Relaxed structures from a DFT study of interstitial Be at the P core of the 90° Shockley partial in InP (F-43m)

They can include metastable forms and reference structures, such as a clean host or a free molecule. Learned potentials proposed many of the starting structures, and made any amorphous part.

The defect in the dipole's cell (BeIn288P288, charge +2), relaxed in r2SCAN:
577
Lattice="20.4103 -20.5032 0.021 22.9027 20.5032 -0.0398 0 0 16.707" pbc="T T T"
P 11.411 -10.719 0.015
P 21.114 -7.283 0.004
In 30.658 -6.488 0.008
In 8.966 -6.412 0.008
In 23.521 -6.416 0.002
P 23.629 -3.862 0.004
P 37.693 -3.873 0.042
P 8.899 -3.824 0.007
In 18.915 -3.014 -0.005
In 26.034 -2.978 0.003
P 3.663 -0.452 0.013
P 26.333 -0.435 0.02
P 39.795 -0.444 -0.002
In 28.764 0.41 0.011
In 8.353 0.494 0.041
In 15.074 0.676 0.025
P 29.347 2.925 -0.015
P 36.902 2.936 -0.014
P 22.048 2.977 -0.015
P 14.919 3.15 -0.008
In 31.88 3.662 0.031
In 24.489 3.846 -0.013
In 39.305 3.831 -0.023
In 17.383 3.917 -0.005
In 10.263 4.013 -0.008
P 31.881 6.274 -0.002
P 17.422 6.446 -0.002
P 24.594 6.405 -0.015
In 27.025 7.241 -0.013
In 34.3 7.185 -0.012
In 12.672 7.31 -0.013
In 19.834 7.287 -0.013
P 12.658 9.831 -0.019
P 19.838 9.833 -0.012
P 27.056 9.809 -0.019
In 29.481 10.645 -0.009
In 15.053 10.678 0.023
In 22.241 10.69 -0.022
P 22.194 13.246 -0.03
P 29.457 13.225 -0.026
In 17.386 14.09 0.002
In 19.648 17.51 -0.019
In 33.067 -3.077 0.058
In 37.36 0.379 0.144
P 15.007 13.211 0.063
P 12.737 -3.803 1.992
P 35.908 -0.433 2.046
In 23.255 17.497 2.041
P 22.967 20.05 2.021
P 17.659 -17.52 2.092
In 20.053 -16.658 2.088
P 19.928 -14.104 2.089
P 27.093 -14.043 2.072
In 15.025 -13.303 2.097
In 22.323 -13.246 2.088
P 15.032 -10.716 2.093
P 22.285 -10.693 2.087
P 29.458 -10.638 2.082
In 17.454 -9.855 2.095
In 31.875 -9.854 2.088
In 10.206 -9.831 2.105
In 24.678 -9.822 2.088
P 17.501 -7.281 2.102
P 24.703 -7.275 2.086
P 31.857 -7.334 2.08
P 10.22 -7.23 2.098
In 12.661 -6.4 2.051
In 19.928 -6.43 2.095
In 27.103 -6.422 2.08
P 20.055 -3.866 2.103
P 27.185 -3.877 2.074
P 5.254 -3.836 2.097
In 29.59 -3.054 2.063
In 15.234 -3.024 2.061
In 22.484 -2.99 2.096
In 7.664 -2.948 2.123
In 36.508 -2.89 2.101
P 15.737 -0.47 2.12
P 29.898 -0.517 2.062
P 22.79 -0.44 2.103
In 4.85 0.437 2.103
In 18.208 0.432 2.096
In 40.968 0.437 2.055
In 25.21 0.454 2.095
In 11.521 0.686 2.108
P 4.417 2.972 2.068
P 18.473 2.978 2.082
P 25.673 2.985 2.08
P 11.394 3.167 2.103
In 35.591 3.663 2.081
In 28.155 3.811 2.078
In 6.749 3.93 2.066
In 20.896 3.854 2.077
In 13.811 3.967 2.141
P 35.512 6.276 2.065
P 20.995 6.407 2.076
P 28.229 6.378 2.077
P 13.84 6.483 2.088
In 30.685 7.165 2.095
In 9.054 7.344 2.06
In 16.253 7.292 2.095
In 23.407 7.273 2.072
P 16.249 9.825 2.098
P 23.437 9.831 2.067
P 30.703 9.763 2.074
In 18.645 10.682 2.078
In 25.851 10.68 2.066
P 18.597 13.225 2.073
P 25.823 13.245 2.058
In 20.984 14.088 2.062
In 28.237 14.095 2.064
P 20.874 16.637 2.051
In 34.209 -6.388 2.153
P 34.146 -3.842 2.228
P 7.338 -0.382 2.187
In 32.346 0.333 2.217
P 33.071 2.813 2.163
In 37.301 0.388 3.965
P 30.643 -4.06 4.137
P 37.714 -3.872 4.142
In 11.584 -3.027 4.141
P 3.609 -0.46 4.131
P 12.38 -0.54 4.093
P 39.763 -0.434 4.109
In 1.196 0.43 4.143
In 28.788 0.394 4.109
In 39.315 3.835 4.134
P 10.258 6.553 4.149
P 22.188 13.229 4.149
P 29.503 13.268 4.144
In 24.588 14.077 4.145
P 24.469 16.633 4.134
In 19.664 17.522 4.127
P 21.251 -17.528 4.178
In 23.631 -16.655 4.178
P 16.298 -14.106 4.178
P 23.519 -14.106 4.177
In 18.707 -13.254 4.175
In 25.897 -13.228 4.178
P 11.416 -10.726 4.185
P 18.682 -10.693 4.177
P 25.859 -10.687 4.175
In 13.827 -9.826 4.178
In 21.091 -9.837 4.176
In 28.247 -9.835 4.172
P 21.131 -7.279 4.177
P 28.247 -7.309 4.17
P 13.854 -7.232 4.172
In 30.664 -6.567 4.17
In 16.297 -6.403 4.185
In 23.539 -6.408 4.175
In 9.015 -6.314 4.188
P 23.663 -3.854 4.175
P 16.398 -3.821 4.195
P 9.04 -3.69 4.192
In 3.958 -3.011 4.173
In 18.871 -2.999 4.187
In 26.075 -2.988 4.166
P 19.23 -0.449 4.233
P 26.374 -0.442 4.169
In 21.674 0.442 4.202
P 29.341 2.918 4.18
P 36.913 2.946 4.157
P 14.943 3.004 4.178
P 22.05 2.983 4.168
P 7.88 3.111 4.161
In 17.35 3.866 4.182
In 24.486 3.86 4.161
In 10.218 4.045 4.229
P 31.884 6.271 4.2
P 17.414 6.408 4.174
P 24.599 6.418 4.161
In 34.305 7.179 4.151
In 12.667 7.335 4.182
In 19.818 7.268 4.166
In 27.028 7.263 4.157
P 19.833 9.815 4.16
P 27.072 9.832 4.152
P 12.655 9.857 4.17
In 15.054 10.687 4.175
In 22.233 10.677 4.157
In 29.5 10.677 4.151
P 15.017 13.221 4.182
In 17.398 14.092 4.151
In 14.725 0.472 4.268
In 8.402 0.604 4.346
In 31.869 3.663 4.262
In 32.932 -3.067 4.357
P 32.268 -0.593 4.95
In 10.841 0.604 5.763
P 30.242 -0.628 5.949
P 36.272 -0.476 6.112
P 5.212 -3.88 6.25
In 29.617 -3.11 6.218
In 36.545 -3.022 6.229
P 7.021 -0.455 6.23
In 40.919 0.435 6.19
P 11.44 3.054 6.208
In 28.123 3.834 6.232
P 13.842 6.447 6.248
P 28.223 6.396 6.248
P 35.568 6.378 6.244
In 9.052 7.346 6.245
In 23.405 7.269 6.249
P 23.432 9.824 6.246
P 30.697 9.793 6.243
In 18.643 10.672 6.245
In 25.846 10.662 6.242
P 18.597 13.214 6.229
P 25.806 13.222 6.233
In 20.982 14.089 6.233
In 28.218 14.061 6.227
P 20.866 16.64 6.216
In 23.247 17.505 6.219
P 22.941 20.06 6.194
P 17.639 -17.52 6.269
In 20.039 -16.66 6.267
P 19.921 -14.104 6.268
P 27.089 -14.048 6.278
In 15.077 -13.25 6.267
In 22.318 -13.244 6.266
P 15.055 -10.676 6.265
P 22.288 -10.69 6.266
P 29.454 -10.632 6.266
In 10.21 -9.828 6.268
In 17.477 -9.834 6.264
In 24.682 -9.817 6.263
In 31.864 -9.834 6.282
P 17.521 -7.266 6.259
P 24.715 -7.268 6.264
P 31.857 -7.308 6.282
P 10.224 -7.231 6.269
In 34.251 -6.481 6.307
In 12.658 -6.369 6.281
In 19.947 -6.418 6.264
In 27.118 -6.425 6.265
P 20.081 -3.857 6.262
P 27.206 -3.878 6.258
P 12.725 -3.77 6.307
In 7.603 -2.963 6.254
In 15.22 -2.955 6.309
In 22.513 -2.981 6.264
P 22.862 -0.435 6.268
In 4.653 0.43 6.254
In 18.082 0.44 6.337
In 25.291 0.452 6.268
P 4.386 2.98 6.255
P 18.481 2.974 6.267
P 25.664 2.995 6.253
In 35.676 3.811 6.251
In 6.731 3.916 6.259
In 13.82 3.913 6.269
In 20.895 3.855 6.259
P 20.994 6.408 6.254
In 30.668 7.21 6.256
In 16.242 7.286 6.258
P 16.244 9.822 6.253
P 34.21 -3.948 6.356
P 15.628 -0.409 6.445
P 33.253 2.901 6.359
In 33.929 0.407 6.636
P 10.518 -0.474 8.073
In 29.125 0.421 8.191
In 37.409 0.384 8.191
P 8.852 -3.863 8.341
P 37.726 -3.923 8.31
P 23.695 -3.837 8.346
In 3.968 -3.027 8.344
In 11.255 -2.952 8.282
In 26.115 -2.956 8.344
P 39.816 -0.454 8.3
P 26.608 -0.426 8.257
In 1.152 0.426 8.346
In 8.15 0.433 8.302
In 21.71 0.444 8.346
P 36.911 2.922 8.336
P 7.939 2.992 8.31
P 22.055 2.987 8.349
P 29.391 2.966 8.291
P 15.007 3.099 8.346
In 39.315 3.837 8.325
In 17.385 3.924 8.348
In 24.487 3.861 8.343
In 10.272 3.958 8.273
P 31.885 6.339 8.347
P 24.591 6.414 8.342
P 10.257 6.483 8.307
P 17.438 6.457 8.344
In 27.022 7.24 8.342
In 34.312 7.211 8.329
In 12.657 7.304 8.326
In 19.837 7.298 8.342
P 12.651 9.829 8.337
P 19.838 9.841 8.339
P 27.049 9.803 8.336
In 15.057 10.646 8.348
In 29.472 10.633 8.337
In 22.239 10.687 8.334
P 22.186 13.239 8.326
P 29.438 13.204 8.323
In 17.41 14.041 8.321
In 24.589 14.077 8.321
P 24.47 16.634 8.31
In 19.67 17.492 8.308
P 21.241 -17.527 8.36
In 23.615 -16.645 8.356
P 16.294 -14.104 8.361
P 23.523 -14.093 8.358
In 18.707 -13.25 8.358
In 25.894 -13.184 8.35
P 11.418 -10.701 8.363
P 18.682 -10.687 8.355
P 25.882 -10.643 8.355
In 13.837 -9.833 8.358
In 21.094 -9.829 8.354
In 28.278 -9.783 8.356
P 21.14 -7.269 8.353
P 13.883 -7.249 8.35
P 28.31 -7.241 8.357
In 8.943 -6.431 8.352
In 16.323 -6.426 8.353
In 23.551 -6.395 8.352
In 30.718 -6.405 8.365
P 16.458 -3.862 8.351
P 30.795 -3.851 8.352
In 18.907 -3.003 8.355
P 3.566 -0.479 8.358
P 19.295 -0.461 8.367
In 31.885 3.757 8.376
P 15.025 13.177 8.369
In 33.22 -3.088 8.53
In 14.533 0.597 8.558
P 33.993 -0.626 9.081
In 12.011 0.668 9.76
P 36.012 -0.641 10.078
P 12.719 -3.711 10.323
In 25.359 0.442 10.34
P 11.445 3.09 10.339
P 17.658 -17.519 10.444
P 19.927 -14.1 10.446
P 27.093 -14.056 10.428
In 15.033 -13.295 10.448
In 22.322 -13.237 10.445
P 15.039 -10.709 10.446
P 22.294 -10.683 10.442
P 29.45 -10.664 10.437
In 17.463 -9.853 10.444
In 31.854 -9.855 10.439
In 24.688 -9.806 10.444
P 17.515 -7.282 10.446
P 24.726 -7.257 10.44
P 31.838 -7.331 10.45
P 10.23 -7.218 10.437
In 19.94 -6.427 10.44
In 27.127 -6.393 10.442
In 12.656 -6.322 10.4
P 5.213 -3.874 10.449
P 20.084 -3.864 10.44
P 27.243 -3.843 10.434
In 36.544 -3.147 10.413
In 15.25 -2.976 10.416
In 22.513 -2.978 10.426
P 7.147 -0.492 10.437
P 30.039 -0.477 10.366
P 22.907 -0.437 10.398
In 4.691 0.426 10.43
In 40.934 0.439 10.396
P 4.406 2.974 10.421
P 18.487 2.983 10.437
P 25.701 2.987 10.412
In 35.558 3.693 10.403
In 28.178 3.796 10.421
In 6.746 3.915 10.351
In 20.897 3.862 10.439
In 13.806 4.002 10.379
P 35.517 6.297 10.409
P 20.993 6.414 10.434
P 28.241 6.369 10.421
P 13.849 6.513 10.427
In 30.681 7.199 10.449
In 9.065 7.311 10.392
In 16.262 7.297 10.432
In 23.405 7.271 10.433
P 16.254 9.826 10.44
P 23.429 9.828 10.428
P 30.704 9.788 10.427
In 18.647 10.683 10.432
In 25.844 10.665 10.425
P 18.595 13.225 10.427
P 25.803 13.227 10.417
In 20.983 14.085 10.417
In 28.217 14.061 10.415
P 20.866 16.636 10.403
In 23.248 17.497 10.398
P 22.937 20.051 10.405
In 20.053 -16.653 10.452
In 10.214 -9.815 10.453
In 34.247 -6.575 10.508
In 7.633 -3.046 10.463
In 29.659 -3.019 10.455
P 15.815 -0.468 10.491
In 18.207 0.437 10.469
P 33.045 2.897 10.502
P 34.215 -4.064 10.614
In 32.416 0.412 10.783
P 12.013 -0.36 12.281
In 37.171 0.406 12.332
P 39.658 -0.444 12.395
In 28.83 0.41 12.436
In 10.325 3.963 12.417
P 21.259 -17.531 12.539
In 23.637 -16.654 12.536
P 16.285 -14.124 12.529
P 23.519 -14.107 12.534
In 18.698 -13.266 12.531
In 25.897 -13.227 12.525
P 11.419 -10.708 12.536
P 18.677 -10.703 12.53
P 25.866 -10.685 12.529
In 13.829 -9.807 12.521
In 21.085 -9.843 12.529
In 28.258 -9.829 12.525
P 21.129 -7.284 12.526
P 28.261 -7.296 12.531
P 13.855 -7.21 12.504
In 30.667 -6.49 12.54
In 16.308 -6.414 12.528
In 23.534 -6.406 12.522
In 9.02 -6.339 12.529
P 23.663 -3.852 12.513
P 37.716 -3.894 12.538
P 16.42 -3.843 12.529
P 9.053 -3.717 12.519
In 3.956 -3.023 12.531
In 18.891 -3.006 12.523
In 26.074 -2.972 12.509
In 11.572 -2.922 12.474
P 19.341 -0.468 12.541
P 26.395 -0.43 12.47
In 1.178 0.423 12.538
In 21.775 0.434 12.509
In 14.558 0.452 12.476
In 7.903 0.66 12.488
P 29.367 2.935 12.531
P 14.896 2.994 12.466
P 22.07 2.983 12.517
P 36.866 2.951 12.479
P 7.93 3.14 12.492
In 24.508 3.845 12.508
In 39.3 3.813 12.48
In 17.316 3.855 12.507
P 17.403 6.403 12.524
P 24.608 6.406 12.511
P 10.262 6.484 12.485
In 27.04 7.245 12.511
In 34.311 7.2 12.5
In 12.655 7.329 12.506
In 19.809 7.269 12.52
P 12.645 9.848 12.516
P 19.824 9.82 12.524
P 27.074 9.818 12.507
In 15.064 10.627 12.539
In 22.227 10.678 12.516
In 29.499 10.674 12.512
P 22.178 13.234 12.512
P 29.5 13.264 12.498
In 17.401 14.063 12.521
In 24.581 14.077 12.504
P 24.46 16.636 12.496
In 19.657 17.515 12.478
P 30.693 -3.969 12.556
P 3.617 -0.464 12.55
In 31.882 3.738 12.613
P 31.882 6.327 12.557
P 15.039 13.148 12.57
In 33.075 -3.114 12.68
P 32.86 -0.627 13.014
In 40.809 0.418 14.543
In 11.456 0.718 14.455
In 13.849 3.972 14.533
P 17.619 -17.529 14.617
In 20.027 -16.678 14.62
P 19.907 -14.121 14.623
P 27.1 -14.053 14.623
In 22.303 -13.261 14.622
In 15.087 -13.241 14.621
P 15.055 -10.671 14.607
P 22.268 -10.708 14.62
P 29.456 -10.662 14.612
In 10.213 -9.83 14.629
In 17.478 -9.839 14.617
In 24.66 -9.84 14.612
In 31.86 -9.844 14.627
P 17.52 -7.274 14.61
P 24.672 -7.297 14.616
P 31.847 -7.322 14.631
P 10.227 -7.227 14.623
In 27.069 -6.461 14.615
In 12.659 -6.367 14.614
In 19.944 -6.427 14.614
P 5.242 -3.858 14.609
P 20.078 -3.868 14.608
P 27.104 -3.928 14.617
P 12.725 -3.754 14.619
In 29.492 -3.127 14.626
In 7.665 -3.028 14.585
In 15.235 -3.02 14.641
In 22.507 -2.991 14.605
In 36.542 -3.034 14.64
P 29.606 -0.604 14.597
P 7.28 -0.452 14.638
P 15.657 -0.455 14.599
P 36.525 -0.48 14.598
P 22.871 -0.449 14.61
In 4.775 0.427 14.629
In 18.167 0.431 14.59
In 25.293 0.445 14.59
P 4.431 2.97 14.6
P 18.456 2.977 14.605
P 25.677 2.985 14.606
P 11.426 3.189 14.586
In 20.89 3.847 14.6
In 28.142 3.812 14.608
In 6.764 3.923 14.632
In 35.671 3.854 14.615
P 20.992 6.402 14.604
P 28.229 6.382 14.606
P 35.575 6.409 14.594
P 13.844 6.486 14.595
In 30.669 7.209 14.636
In 9.07 7.315 14.578
In 16.256 7.297 14.61
In 23.41 7.261 14.599
P 16.247 9.827 14.64
P 23.436 9.82 14.598
P 30.699 9.795 14.607
In 18.641 10.689 14.611
In 25.852 10.664 14.594
P 18.586 13.234 14.62
P 25.818 13.231 14.586
In 20.972 14.104 14.596
In 28.232 14.072 14.583
P 20.847 16.659 14.584
In 23.234 17.513 14.58
P 22.877 20.063 14.558
In 34.252 -6.528 14.673
P 34.232 -4.012 14.725
P 33.271 2.926 14.67
Be 31.628 -0.55 14.76
In 34.242 0.506 14.798
P 32.808 -0.581 16.554
P 10.884 -0.429 16.634
P 21.254 -17.535 16.702
In 23.633 -16.665 16.71
P 16.291 -14.107 16.716
P 23.519 -14.114 16.704
In 18.701 -13.256 16.715
In 25.886 -13.203 16.703
P 18.671 -10.694 16.712
P 25.86 -10.669 16.701
In 13.833 -9.852 16.704
In 21.081 -9.841 16.71
In 28.257 -9.828 16.699
P 13.88 -7.267 16.684
P 28.256 -7.298 16.7
In 16.321 -6.443 16.705
P 30.691 -3.972 16.694
P 16.46 -3.87 16.703
In 3.994 -3.008 16.707
In 11.339 -3.026 16.668
P 19.276 -0.464 16.691
In 1.195 0.42 16.673
In 21.711 0.434 16.685
P 7.958 3.02 16.697
P 10.264 6.52 16.682
In 24.598 14.091 16.673
P 24.49 16.651 16.657
